formula & system & functional & remark & result \\
\hline
amorphous ZrSiO4 & one Ar atom, at one cell's lowest site, centred 1.95 Å from the nearest atom of the undisturbed glass, closest contact Ar to O 2.77 Å, at rest & r2SCAN+rVV10 & a learned potential made the glass; bonds of the glass change & harmonic wavenumber of the guest with the glass held still (highest mode) 160 cm-1; harmonic wavenumber of the guest with the glass held still (2nd highest mode) 100 cm-1; harmonic wavenumber of the guest with the glass held still (3rd highest mode) 70 cm-1 \\
glassy SnO2 & one He atom, at one cell's bottleneck, in a ring of 5 Sn and 5 O atoms, centred 1.44 Å from the nearest atom of the undisturbed glass, closest contact He to O 1.98 Å, at the transition state & r2SCAN+rVV10 & a learned potential made the glass & harmonic wavenumber of the guest with the glass held still (highest mode) 760 cm-1; harmonic wavenumber of the guest with the glass held still (2nd highest mode) 510 cm-1 \\
glassy Y2O3 & one Ar atom, lowest-energy interstitial site of one cell, centre 2.04 Å from the nearest pristine host atom, shortest contact with the host Ar···O 2.91 Å, static configuration & r2SCAN+rVV10 & a learned potential made the glass; bonds of the glass change & harmonic wavenumber of the guest with the glass held still (highest mode) 150 cm-1; harmonic wavenumber of the guest with the glass held still (2nd highest mode) 140 cm-1; harmonic wavenumber of the guest with the glass held still (3rd highest mode) 110 cm-1 \\
glassy GeSe & one He atom, lowest-energy interstitial site of one cell, centre 3.56 Å from the nearest pristine host atom, shortest contact with the host He···Se 3.56 Å, static configuration & r2SCAN+rVV10 & a learned potential made the glass & harmonic wavenumber of the guest with the glass held still (highest mode) 110 cm-1; harmonic wavenumber of the guest with the glass held still (2nd highest mode) 80 cm-1; harmonic wavenumber of the guest with the glass held still (3rd highest mode) 70 cm-1 \\
glassy MgAl2O4 & one He atom, lowest-energy interstitial site of one cell, centre 2.48 Å from the nearest pristine host atom, shortest contact with the host He···O 2.54 Å, static configuration & r2SCAN+rVV10 & a learned potential made the glass & harmonic wavenumber of the guest with the glass held still (highest mode) 390 cm-1; harmonic wavenumber of the guest with the glass held still (2nd highest mode) 270 cm-1; harmonic wavenumber of the guest with the glass held still (3rd highest mode) 150 cm-1 \\
amorphous Nb2O5 & one N2 molecule, at one cell's bottleneck, in a ring of 7 Nb and 7 O atoms, centred 1.93 Å from the nearest atom of the undisturbed glass, closest contact N to O 2.31 Å, at the transition state & r2SCAN+rVV10 & a learned potential made the glass; bonds of the glass change & harmonic wavenumber of the guest with the glass held still (highest mode) 2490 cm-1; harmonic wavenumber of the guest with the glass held still (2nd highest mode) 330 cm-1; harmonic wavenumber of the guest with the glass held still (3rd highest mode) 310 cm-1; harmonic wavenumber of the guest with the glass held still (4th highest mode) 260 cm-1; harmonic wavenumber of the guest with the glass held still (5th highest mode) 220 cm-1 \\
glassy GeS2 & one CH4 molecule, lowest-energy interstitial site of one cell, centre 2.98 Å from the nearest pristine host atom, shortest contact with the host H···S 2.77 Å, static configuration & r2SCAN+rVV10 & a learned potential made the glass & harmonic wavenumber of the guest with the glass held still (13th highest mode) 120 cm-1; harmonic wavenumber of the guest with the glass held still (14th highest mode) 100 cm-1; harmonic wavenumber of the guest with the glass held still (15th highest mode) 90 cm-1 \\
organosilicate glass (SiCOH) with 25% of the bridging O atoms replaced by CH2 (Si32C16O48H32 supercell) & one NH3 molecule, at one cell's bottleneck, in a ring of 10 Si, 3 C and 7 O atoms, centred 2.07 Å from the nearest atom of the undisturbed glass, closest contact H to O 1.94 Å, at the transition state & r2SCAN+rVV10 & the glass is a bond-switching model & harmonic wavenumber of the guest with the glass held still (7th highest mode) 390 cm-1; harmonic wavenumber of the guest with the glass held still (8th highest mode) 320 cm-1; harmonic wavenumber of the guest with the glass held still (9th highest mode) 270 cm-1; harmonic wavenumber of the guest with the glass held still (10th highest mode) 220 cm-1; harmonic wavenumber of the guest with the glass held still (11th highest mode) 140 cm-1 \\